Calculated properties

antiparallel MoSe2-on-WSe2 heterobilayer with AbA CbC stacking, stacking labeled bottom to top, anions in uppercase, strained to a common lattice constant, applied out-of-plane field D/ε0, positive upward, fixed atomic positions
functional: DFT (LDA)
remark: not checked against measurements
out-of-plane electronic polarizability per unit area divided by ε_0 (slope of potential step vs. field): 11.27 Å

AcBbA BcCaB-stacked bilayer In2S3 (α-In2Se3 structure) with the tetrahedral sides facing each other, stacking listed bottom to top, anions in uppercase, under an out-of-plane electric field D/ε0, positive pointing up, fixed atomic positions
functional: DFT (LDA)
remark: not checked against measurements
out-of-plane electronic polarizability per unit area divided by ε_0 (slope of potential step vs. field): 15.65 Å

an antiparallel bilayer of WS2 on MoS2 in AbA BaB stacking, sites lettered from the bottom, anions in capitals, strained to a common lattice, in an applied vertical field D/ε0, positive upward, atoms held fixed
functional: rev-vdW-DF2
remark: not checked against measurements
out-of-plane electronic polarizability per unit area divided by ε_0 (slope of potential step vs. field): 10.40 Å

two-layer GaSe in parallel orientation (lower layer AbbA, upper layer BccB), stacking listed bottom to top, anions in uppercase, under an out-of-plane electric field D/ε0, positive pointing up, fixed atomic positions
functional: HSE06 on r2SCAN+rVV10 geometries
remark: not checked against measurements
out-of-plane electronic polarizability per unit area divided by ε_0 (slope of potential step vs. field): 13.20 Å

few-layer MoSe2 (N = 3) in the AbA CaC AbA configuration, stacking listed bottom to top, anions in uppercase, under an out-of-plane electric field D/ε0, positive pointing up, fixed atomic positions
functional: DFT (LDA)
remark: not checked against measurements
out-of-plane electronic polarizability per unit area divided by ε_0 (slope of potential step vs. field): 16.93 Å

3-layer stack of BN in Ab Bc Ab stacking, stacking listed bottom to top, anions in uppercase, under an out-of-plane electric field D/ε0, positive pointing up, fixed atomic positions
functional: DFT (LDA)
remark: not checked against measurements
out-of-plane electronic polarizability per unit area divided by ε_0 (slope of potential step vs. field): 6.25 Å

4-layer stack of InSe in AbbA BccB CaaC AbbA stacking, stacking listed bottom to top, anions in uppercase, under an out-of-plane electric field D/ε0, positive pointing up, fixed atomic positions
functional: DFT (LDA)
remark: not checked against measurements
out-of-plane electronic polarizability per unit area divided by ε_0 (slope of potential step vs. field): 29.34 Å

antiparallel PtSe2 homobilayer with the stacking sequence AbC AcB, stacking listed bottom to top, anions in uppercase, under an out-of-plane electric field D/ε0, positive pointing up, fixed atomic positions
functional: r2SCAN+rVV10
remark: not checked against measurements
out-of-plane electronic polarizability per unit area divided by ε_0 (slope of potential step vs. field): 10.02 Å